{"compound": "KRbSn2S3", "space_group": "R-3m", "method": "TASK", "calculated band gap [eV]": 1.72}
{"compound": "Ga2SSe2(010) slab", "space_group": "Cm", "system": "7.5 Å thick film", "method": "HSE", "calculated smallest direct gap [eV]": 3.242}
{"compound": "BaCa3Ir", "space_group": "R-3m", "system": "Cs dopant on a Ba site, on 1 of 7 sublattice sites", "method": "GGA-PBEsol", "substitution energy [eV]": 0.54}
{"compound": "Li3CuCl4(11-20) slab", "space_group": "R3m", "system": "9.5 Å thick film", "method": "GGA-PBEsol", "electron affinity [eV]": 2.61}
{"compound": "Hf3InN2", "space_group": "P63/mmc", "system": "Cd dopant on an In site, on 1 of 6 sublattice sites", "method": "PET-MAD-S 1.6 (machine-learned potential)", "substitution energy [eV]": 0.46}
{"compound": "CsCaMnCl6", "space_group": "C2", "system": "(100) surface, 13.8 Å film", "method": "HSE", "ionization potential [eV]": 7.92}
{"compound": "Cd2Hg2ZnTe5(100) slab", "space_group": "I-4m2", "system": "4.5 Å thick film", "method": "r²SCAN+D3(BJ)-ATM", "electron affinity [eV]": 3.54}
{"compound": "Ta8W", "space_group": "I4/mmm", "system": "neutral N interstitial, 27-atom host supercell, W-rich regime", "method": "optB88-vdW", "remark": "doubtful: it includes the strain energy of another functional's geometry", "formation energy [eV]": -2.97}
{"compound": "ordered Mg0.75Cd0.25O", "space_group": "Pmn21", "method": "r²SCAN", "calculated widest gap near the Fermi level [eV]": 2.771, "calculated gap between filled and empty levels [eV]": 2.771}
{"compound": "Ca3Ir2Si4", "space_group": "C2/m", "system": "Ta dopant on a Ca site (8-fold site), on 1 of 9 sublattice sites", "method": "r²SCAN", "mean distance from the doped site to its 8 nearest neighbours [Å]": 2.748, "change in volume per atom [%]": -1.161}
{"compound": "TiTaGe", "space_group": "I4/mmm", "system": "neutral Ta vacancy defect, 30-atom cell, μi = μi(pure element)", "method": "vdW-DF3-opt1", "remark": "doubtful: it includes the strain energy of another functional's geometry", "formation energy [eV]": 1.53}
{"compound": "BeZn3Se4", "space_group": "P-43m", "method": "PET-MAD-S 1.6 (machine-learned potential)", "longitudinal speed of sound in a polycrystal [km/s]": 4.660, "transverse speed of sound in a polycrystal [km/s]": 2.628, "elastic Debye temperature [K]": 314.4}